Computed values

formula; space group; system; theory; remark; result
cyclo[CH(SiI3)CHCHCHCH](a) → cyclo[CH(SiI2)CHCHCHCH](a) + I(a) step on a Mo3Si(110) slab with Si termination; -; -; rev-vdW-DF2; this method missed its lab check; "activation barrier from the adsorbed reactant 0.42 eV; energy of the transition state relative to the gas-phase reactant -1.94 eV"
aqueous conversion of [Ag(CH2N5)(H2O)] (linear, singlet, ligand bound by 1 ring N) to [Ag(CH2N5)(H2O)2] (T-shaped, singlet, ligand bound by 1 ring N); -; "balanced by liquid water; ligand, in any protonation state: 5-aminotetrazolate"; ωB97M-V/SMD//B3LYP-D4 with 12 explicit outer waters and a learned potential's vibrations; "not checked against measurements; unsure by about 10 kJ/mol"; standard Gibbs energy change at 25 °C 2.0 kJ/mol
fragmentation of an isolated Ru(CO)4 molecule into Ru(CO)3⁻ and CO upon electron attachment; -; -; ωB97M-V//ωB97X-D3(BJ); not checked against measurements; thermochemical threshold energy at 0 K 0.03 eV
bare Mo(110); -; reaction Si(OH)(OtBu)3 → Si(OtBu)3* + OH* (Si(OH)(OtBu)3 = tris(tert-butoxy)(hydroxy)silane), 1.12 nm² cell; RPBE//r²SCAN+rVV10; "r2SCAN+rVV10 missed its lab check on barriers; crowded by its periodic images; the adsorbed molecule has a nearly broken bond"; activation barrier (from the adsorbed state) -0.04 eV
surface reaction SiH3Br_ad → SiH3_ad + Br_ad on Si-precovered, Si-terminated C54-TiSi2(111) (17.6 Si_ad nm⁻²); -; in-plane cell area 1.36 nm²; harmonic transition-state theory on RPBE//rev-vdW-DF2; "the layer has a lower arrangement that the search missed; the surface itself rearranges; counts from the reactant's rearranged layer; the search may have missed a lower arrangement of the layer"; log10 of the reaction probability per collision from the gas (300 °C) -10.8
monoclinic zirconia; P21/c, No. 14; point defect Mg_Zr, charge -1, spin 1/2, about C1 symmetry, nucleus: Zr with 7 O at 2.03 to 2.25 Å, 2.2 Å from the atom with the most spin; r²SCAN on HSE06 geometries; "this charge is never the stable one; the isotropic part is numerically unsure by about 3 MHz; the isotropic part lacks core polarization; in a test radical the isotropic part was over 25% off the all-electron value"; isotropic ⁹¹Zr hyperfine coupling a 11.0 MHz
Sc-doped polar orthorhombic HfO2 (Pca2₁) with Sc on 6.25% of cation sites and charge-compensating vacancies on 1.56% of O sites; -; Hf30Sc2O63 SQS (one configuration), (111) film, in-plane strain -2% biaxial, single domain, long axis labelled 1, polarization axis labelled 3 with its sense taken from the fluorite parent; r²SCAN; not checked against measurements; "elastic constant C11 427 GPa; elastic constant C22 420 GPa; elastic constant C33 419 GPa; elastic constant C23 145 GPa; elastic constant C13 137 GPa; elastic constant C12 176 GPa"
Sn(NMe2)4 adsorbed on α-cristobalite SiO2(101) with 4.9 single silanols per nm²; -; molecular adsorbate, areal density 0.61 nm⁻²; r²SCAN+rVV10; -; "deformation energy of the surface 0.52 eV; deformation energy of the adsorbate 0.32 eV; interaction energy of the deformed adsorbate and surface -2.19 eV; nonlocal dispersion term of the adsorption energy -0.57 eV"
Si(100)-(2×1) with the dangling bond of every dimer atom saturated by one H; -; "Cl atom (in C3H7Cl2Si; bonded to Si; one of 2 alike) of the adsorbed product of the step Si-H* + Si(nPr)Cl3 → Si-Si(nPr)Cl2* + HCl, surface coverage 0.85 nm⁻²"; r²SCAN ΔSCF on r²SCAN+rVV10 geometries; "not checked against measurements; the product may have lower forms"; "core-level Cl 2p3/2 binding-energy shift (relative to Cl bonded to Si in gaseous Si(nPr)Cl3) -1.92 eV; initial-state part of the Cl 2p3/2 shift (relative to Cl bonded to Si in gaseous Si(nPr)Cl3) -0.26 eV; final-state (screening) part of the Cl 2p3/2 shift (relative to Cl bonded to Si in gaseous Si(nPr)Cl3) -1.66 eV"
O-site F dopant at a head-to-tail 90° domain wall on the (101) plane of tetragonal PbTiO3; -; DW area 89 Å² per defect, defect charge state +1, frac. coords. (0.5, 0.5, 0) in the nonpolar parent cell; r²SCAN+rVV10; "not checked against measurements; the periodic cell distorts the wall's potential step; uncorrected for its images' field, which can attract the wall"; "binding energy to the wall (positive if they attract) 0.224 eV; size of its energy difference between the two domains 0.012 eV"
Si-O bond breaking by HF(aq) plus H3O⁺(aq) in SiO2 modeled as a Si(OH)3-OSiH3 cluster; -; 1 M pre-complexed etchant, +3 explicit H2O, associative route, alternative to the lowest route found; PBE0-D3(BJ)/SMD//B3LYP-D4; this method missed its lab check; Gibbs energy barrier at 25 °C (largest rise from the reactants or any minimum reached first) 67.8 kJ/mol
vacant O site near the interface of orthorhombic-phase Hf0.5Zr0.5O2(100) on amorphous SiO2; -; 1.8 Å into the amorphous SiO2 from interface 1, total charge 0, reaction: Si-Si + a free H atom → Si• + H-Si, or a bridge of H; RPBE; "one path at one site in one model; an end point may not be fully relaxed; may include a change elsewhere in the stack; the path dips below its end; not checked against measurements"; reaction energy (final less initial state) -0.10 eV